Simulation summary

Ba₂Sr₄Bi₃O₂ [I4/mmm]
functional: SCAN+rVV10
remark: doubtful: it includes the strain energy of another functional's geometry
formation energy: -1.75 eV/atom